Compound	Space group	Case	Method	Remark	²⁹Si principal hyperfine coupling constant (smallest in magnitude) [MHz]	²⁹Si hyperfine parameter A2 (principal values ordered by magnitude) [MHz]	²⁹Si principal hyperfine coupling constant of largest magnitude [MHz]
diamond cubic Si	Fd-3m	Ag on Si's site next to interstitial H, charge +1, spin 1/2, about C1 symmetry, nucleus: Si with 4 Si at 2.35 to 2.36 Å, 3.74 Å from the atom with the most spin	HSE06	the isotropic part lacks core polarization	-11.6	-12.1	-25.1